compound; space group; system; theory; mean lattice thermal conductivity κ_L at 300 K (BTE, machine learning potential) [W m-1 K-1]; lattice thermal conductivity (LTC) along the highest-LTC direction, MLFF-based BTE, 300 K [W m-1 K-1]; κ_L along the lowest-κ direction at 300 K (MLIP, BTE) [W m-1 K-1]; lattice thermal conductivity anisotropy ratio κ_max/κ_min at 300 K (BTE, machine-learned potential); κ_L,avg (300 K, isotopically pure, BTE, MLIP) [W m-1 K-1]; mean ratio of phonon linewidth to phonon frequency at 300 K from the Boltzmann equation with MLIP force constants [%]
orthorhombic BaLu2CuO5; Pnma, #62; temperature: 300; Boltzmann equation in PET-OMat, on a structure that the potential relaxed and DFT didn't; 3.35; 3.67; 3.10; 1.18; 3.35; 2.93